Computed values

reaction Si(NH2)(NHSiH3)3 + H2O2 → NH3 + Si(OOH)(NHSiH3)3 in aqueous solution, undissociated species, c = 1 mol/L, pure H2O as implicit solvent only | ωB97M-V/C-PCM//B3LYP-D4 (remark: checked against only a few measurements) | free-energy change ΔG from reactants to products at 25 °C -38.5 kJ/mol
isolated neutral S–W atom pair, lowest state found, E(AB) − E(A) − E(B) | scalar-relativistic LDA (remark: not checked against measurements; lacks spin-orbit coupling, which matters here) | pair potential V(r) at r = 0.9 Å 194.7 eV | pair potential V(r) at r = 1 Å 120.0 eV | pair potential V(r) at r = 1.1 Å 75.28 eV | pair potential V(r) at r = 1.2 Å 46.97 eV | pair potential V(r) at r = 1.3 Å 27.35 eV | pair potential V(r) at r = 1.4 Å 14.44 eV
gas-phase reaction TaCl5 + H2S → TaCl4(SH) + HCl | ωB97M(2)//PBE0-D3(BJ) (remark: not checked against measurements) | molar enthalpy of reaction, Δ_rH_m, at 298 K 21.9 kJ/mol
CH3CH2CH2CH adsorbed on the Ru (10-15) facet | optB88-vdW//rev-vdW-DF2 (remark: the same calculation in rev-vdW-DF2 missed its lab check) | reaction energy of formation from gaseous CH4 and gaseous H2 1.98 eV
diamond-cubic germanium, Se(Ge), neutral charge state, defect density 1×10²⁰ cm⁻³ | r²SCAN + T-matrix and Boltzmann transport (remark: this method missed its lab check; rough, as its electronic state depends on the k-points; sensitive to a small gap between the defect's levels) | phonon thermal conductivity kph at room temperature for a Casimir length of 20 nm 6.82 W/m-K | phonon thermal conductivity kph at room temperature for a Casimir length of 100 nm 12.6 W/m-K | phonon thermal conductivity kph at room temperature for a Casimir length of 1000 nm 20.2 W/m-K
hydroxylated α-cristobalite SiO2(101) surface with a single-silanol density of 4.9 OH/nm², etch step (*NH)(*O)2SiF + CH3F(g) → (*O)2SiF2···*NH(CH3) (CH3F adding across the Si-N back bond; NH in place of one of the site's O neighbours), 1.63 nm² supercell | HSE06-D3(BJ)//r²SCAN+rVV10 (remark: not checked against measurements) | energy of adsorption before the reaction step (negative if bound) -0.31 eV | product energy with respect to the separated reactants -0.42 eV
HZO in P21, Y(Hf), chemically ordered alloy | DD-RSH-CAM | Y–O nearest-neighbour bond length for charge +1 2.11 Å | Y displacement from the ideal lattice site, charge state +1 0.25 Å | Y–O nearest-neighbour bond length for charge -1 2.15 Å | Y displacement from the ideal lattice site, charge state -1 0.06 Å
wurtzite AlN co-doped with Ga (4.17% of cation sites) and Y (4.17% of cation sites), fully relaxed, single Al44Ga2Y2N48 SQS, single domain | DFT-r2SCAN (remark: not checked against measurements) | stiffness coefficient C11 376 GPa | stiffness coefficient C12 138 GPa | stiffness coefficient C13 110 GPa | stiffness coefficient C33 358 GPa | stiffness coefficient C44 113 GPa
yttrium- and gallium-doped Pca2_1 Hf0.5Zr0.5O2 with the two dopants on 3.12% and 3.12% of the cation sites respectively and 1.56% of the O sites vacant for charge compensation, stress-free, one Hf15Zr15YGaO63 SQS, homogeneous ferroelectric reversal along the tetragonal-mediated path | DFT-r2SCAN (remark: not checked against measurements) | ΔEsw (switching barrier) 40.1 meV per formula unit | energy of the switched state relative to the initial state, with the dopant sites unchanged 22.3 meV per formula unit | spontaneous polarization Ps (half the switched charge along c) 45.9 μC/cm2
the gas-phase dissociative ionization e⁻ + TiOBr2 → TiBr2⁺ + O + 2 e⁻ | ωB97M-V//ωB97X-D3(BJ) (remark: not checked against measurements; unsure, as CCSD(T) disagrees) | thermochemical threshold at 0 K 14.33 eV
amorphous indium gallium zinc oxide with an atomic ratio of In:Ga:Zn = 2:1:2, metal with a share of the trapped electrons at an O vacancy holding one H (charge -1; with two electrons trapped on metals) | LAK ΔSCF on r²SCAN geometries (remark: not checked against measurements; a learned potential made the glass; without the cell's charged background, about 0.2 eV higher per unit of positive charge; some sites may ionize in a larger cell; some sites aren't minima in HSE06; some sites include a lasting rearrangement of the glass; most sites are probably less stable than at charge +1) | mean In 3d core-level binding-energy shift over 10 In sites (relative to the In mean in the defect-free film) -0.34 eV | lowest shift in In 3d core-electron binding energy (ΔCEBE) among 10 indium sites, measured from the indium mean in the defect-free film -0.71 eV | highest indium 3d binding-energy shift among the 10 sites occupied by indium, with that element's mean in the defect-free film taken as zero -0.04 eV
bare anatase TiO2(101), ordered monolayer of the carboxylic acid C13H10O2 (R-COOH → RCOO* + H*, R = biphenyl-4-yl, H* on a surface anion) | rev-vdW-DF2 (remark: not checked against measurements; a small difference, which magnifies errors; at one density or more, protons moved, so the layer isn't quite the equation's product) | incremental reaction energy per added molecule (2.58 → 3.45 nm⁻², negative if exothermic) -2.1 eV | incremental reaction energy per added molecule (3.45 → 5.17 nm⁻², negative if exothermic) -0.6 eV
gas-phase reaction SnMe3(vinyl) → SnHMe3 + C2H2 | PBE0-D3(BJ) (remark: not checked against measurements) | enthalpy of activation at 298 K (one step) 317.8 kJ/mol | one-step activation entropy at 298 K and 1 bar 1 J/(mol K)
Mo–ligand bond scission in Mo(CH3C(CH2)(CH3)N)* forming Mo* and CH3C(CH2)(CH3)N* on Mo5Si3(110) with Si termination | harmonic transition-state theory on RPBE//rev-vdW-DF2 | log10 of the forward rate coefficient in s⁻¹ at 200 °C 1.9 | log10 of the forward rate coefficient in s⁻¹ at 300 °C 3.7 | log10 of the forward rate coefficient in s⁻¹ at 400 °C 4.9 | base-10 logarithm of the per-site reverse rate constant in s⁻¹ at 300 °C and unit coverages 8.8
disordered RuO2/Ru(0001) with 3.8 OH nm⁻², a stand-in for ruthenium's native oxide, MoCl5 adsorbed on a full inhibitor layer of bis(dimethylamino)dimethylsilane (bound by SiMe2(NMe2)2 + H* → SiC4H12N* + C2H7N; 1.9 per nm²), surface cell area 1.57 nm² | transition-state theory on optB88-vdW//r²SCAN+rVV10 (remark: not checked against measurements; its electronic state is in doubt; one patch of a glass that a learned potential made; the adsorbed precursor is ionized, so this holds only at about one per cell; with estimated vibrations) | activation energy for molecular desorption from the Arrhenius equation at 400 °C 0.90 eV | lg(k_des/s⁻¹), molecular desorption, T = 250 °C 8.1 | lg(k_des/s⁻¹), molecular desorption, T = 400 °C 10.1 | lg(k_des/s⁻¹), molecular desorption, T = 550 °C 11.3
2H-tungsten diselenide in P63/mmc, Bi(W) | r²SCAN+rVV10 | Bi–Se nearest-neighbour bond length for charge -2 2.74 Å | Bi displacement from the ideal lattice site, charge state -2 0.16 Å
an isolated pair of neutral H and Re atoms, lowest electronic state found, the interaction energy over the bare nuclei's repulsion | scalar-relativistic r²SCAN (remark: not checked against measurements; lacks spin-orbit coupling, which matters here) | interatomic screening function at 0.45 Å separation 0.0743 | interatomic screening function at 0.5 Å separation 0.0607 | interatomic screening function at 0.6 Å separation 0.0406 | interatomic screening function at 0.7 Å separation 0.0272 | interatomic screening function at 0.8 Å separation 0.0180 | interatomic screening function at 0.9 Å separation 0.0115
gas-phase dissociation Si(CH2SiMe3)F3⁺ → SiF3 + CH2SiMe3⁺ (rearranged) | ωB97M-V//ωB97X-D3(BJ) (remark: not checked against measurements) | dissociation energy at 0 K 1.21 eV
cobalt in P63/mmc, (0001) cleavage through a layer of substitutional V on Co sites, V coverage 4.78 atoms nm⁻² or 1 per 4 primitive 1×1 cells, no net cell charge, cleavage through a 1.98 Å interlayer gap | DFT-PBEsol (remark: this method missed its lab check) | segregation energy per V atom from the bulk to the relaxed fracture surface (negative for an embrittler) 0.22 eV | relaxed (W_sep − W_sep,pure)/W_sep,pure 3.4 %
electron-impact fragmentation of InCl3(AsH3) gas into the cation InCl2(AsH3)⁺ and the atomic anion Cl⁻ | B2GP-PLYP-D3(BJ)//ωB97X-D3(BJ) (remark: not checked against measurements) | thermochemical threshold at 0 K 7.36 eV
rutile-type TiO2 with 1 Al on the Ti sublattice and 1 F on the O sublattice per 16-formula-unit cell, lowest-energy configuration found, relaxed to zero stress, space group Cm, parent rutile axes with a ≤ b | DFT (LDA) (remark: the same calculation in r2SCAN+rVV10 missed its lab check; the cell is polar, so this may be a frozen ferroelectric's response; undoped rutile TiO2 comes out much too soft) | soft-mode frequency along the a axis 127 1/cm | wavenumber of the soft transverse optical phonon polarised along b 127 1/cm | soft-mode frequency (E ∥ c) 85 1/cm | soft-mode dielectric strength normalised to the sum over all polar phonons (E ∥ a) 0.20 | soft-mode fraction of the ionic dielectric tensor component ε_ion,bb 0.20 | relative weight of the soft mode in the phonon part of the permittivity (E ∥ c) 0.34
gaseous Sb(NCO)3 | PBE0-D3(BJ) | distance from the central Sb to the ligand N atom 2.015 Å | q_IAO of the central Sb 1.38 e | q_Bader(Sb), central atom 1.87 e
amorphous ternary oxide containing gallium and zinc in a mole ratio of 1 to 2, O atom (neighbours Ga at 1.84 Å (which has 4 O), Ga at 1.84 Å (4 O), Zn at 1.96 Å (4 O)), no defects, quench #1 | r²SCAN ΔSCF (remark: not checked against measurements; a learned potential made the glass) | O 1s BE shift vs. mean O BE of the defect-free film 0.21 eV
amorphous ternary oxide containing gallium and zinc in a mole ratio of 5 to 1, Ga atom (bonded to 5 O; 3.63 Å from the defect) at interstitial H (charge -1; as H on metal; nearest metals Zn at 1.7 Å, Ga at 1.7 Å, Zn at 3.1 Å, Ga at 3.2 Å and Zn at 3.2 Å) | LAK on r²SCAN geometries (remark: such values missed their lab check; a learned potential made the glass; usually not the lowest form at this charge; includes a lasting rearrangement of the glass) | NQCC C_Q for Ga-71 12.7 MHz
gas-phase protolysis RuCp2 + HCl → RuCpCl + CpH | PW6B95-D3(BJ)//ωB97X-D3(BJ) (remark: the same calculation in ωB97M-V missed its lab check on activation energies; the saddle lies below the separated products) | Δ‡H at 298 K (singlet PES, referenced to separated reactants) 147.2 kJ/mol
gas-phase dissociative electron attachment e⁻ + SiH2Ph → SiHPh + H⁻ | B2GP-PLYP-D3(BJ)//ωB97X-D3(BJ) (remark: not checked against measurements) | thermochemical threshold at 0 K 2.23 eV
a-InGaZnO4 model prepared by cooling at 3 K/ps, O atom (bonded to 2 In and 1 Zn; 2.52 Å from the defect) at interstitial H (charge -1; as a hydroxyl; nearest metals Zn at 2.4 Å, Ga at 2.5 Å, In at 2.6 Å, In at 2.7 Å and Zn at 3.0 Å) | DFT-r2SCAN (remark: not checked against measurements; a learned potential made the glass; it may ionize in a larger cell; metals trap two of the electrons, and in HSE06 such forms are almost never as stable as charge +1; includes a lasting rearrangement of the glass; without the cell's charged background, about 0.2 eV higher per unit of positive charge; with the core hole its sign may differ) | O 1s BE shift (initial state only) vs. mean O BE of the defect-free film -0.57 eV | defect-induced initial-state shift in the O 1s binding energy of the same atom -0.01 eV
Si(CH3)(OC(CH3)(CHC(CH3)(O)))/Ni(111) adsorption system | optB88-vdW//rev-vdW-DF2 (remark: the same calculation in rev-vdW-DF2 missed its lab check) | ΔEf [CH4(g)/SiH4(g)/H2O(g)/H2(g) reference] 2.63 eV
Al(111) with 3.6 F per nm² on its terrace, etch step *AlF + *F → AlF2(g) (the Al is an adatom, and takes F from the terrace), 1.10 nm² cell | rev-vdW-DF2//r²SCAN+rVV10 (remark: not checked against measurements; the open-shell product is less sure) | energy change of reaction through to fully separated products 1.58 eV | desorption energy (E_des) of the gas-phase product 2.11 eV
reaction MoH(NH2)Cp2* → Mo(NH2)Cp2* + H* on Mo/N-terminated β-Mo2N(001) | r²SCAN+rVV10//rev-vdW-DF2 (remark: the same calculation in rev-vdW-DF2 missed its lab check) | forward activation barrier from the adsorbed reactant 0.45 eV
clean (111) surface of rhodium, S atom (bonded to O and 2 Cl, and to Rh of the surface) of intact adsorbed SOCl2, areal coverage of 1.01 per square nanometer | r²SCAN+rVV10 (remark: at best metastable, as a reacted form is lower) | length of the S–O bond 1.49 Å | shortest S–Cl bond length 2.15 Å | distance from S to its farthest bonded Cl neighbor 2.16 Å | S–Rh bond length to the surface 2.11 Å | Δz above the uppermost heavy atom of the adsorbate-free surface 2.1 Å
aqueous-phase conversion of [VO2(OH)2]⁻ to [VO2(C6H5O2)(OH)]⁻ by C6H6O2 with release of H2O, ligand, in any protonation state: catecholate | PBE0-D3(BJ)/SMD//B3LYP-D4 with no outer waters (remark: not checked against measurements, and ωB97M-V/SMD's mean absolute error on binding constants is 8.1 log units) | log_10 K (25 °C) 0.5